Computed values

At the r²SCAN level, Pd14PtIn [#38] shows a number of electrons in occupied 4d states per Pd atom of 9.3, a palladium 4d band centre (filled states only, Fermi level at zero) of -2.53 eV, a number of electrons in occupied 5d states per Pt atom of 9.0, a platinum 5d band centre (filled states only, Fermi level at zero) of -2.98 eV, a number of electrons in occupied 5s states per In atom of 1.1 and an indium 5s band centre (filled states only, Fermi level at zero) of -6.64 eV. According to r2SCAN+rVV10, CdPoI6 [#12] has a number of electrons in occupied 4d states per Cd atom of 10, an occupied Cd 4d band centre relative to the VBM of -7.89 eV, a number of electrons in occupied 6p states per Po atom of 3.1, a number of electrons in occupied 5p states per I atom of 5.3 and an occupied I 5p band centre relative to the VBM of -1.40 eV.